First-principles data

Formula; Space group; Case; Functional; Remark; Formation energy E_f [eV]
Al3As8B4In; Cm, monoclinic; neutral arsenic vacancy defect (site 1 of 8), 48-atom supercell, referenced to the pure elements; DFT (LDA); doubtful: it includes the strain energy of another functional's geometry; 1.44
Ni2PtZn3Zr3; P31m, trigonal; neutral zirconium-on-nickel antisite defect, 27-atom supercell, referenced to the pure elements; DFT-HSE06; doubtful: it includes the strain energy of another functional's geometry; 3.07
TaNi7; P-6m2; neutral Ni vacancy (site 2 of 3), 24-atom cell, Ta-rich; DFT-HSE06; doubtful: it includes the strain energy of another functional's geometry; 1.39
Hf3MgPd4; P4/mmm, tetragonal; neutral hafnium vacancy defect (site 3 of 3), 32-atom supercell, referenced to the pure elements; DFT-PBEsol; -; 1.60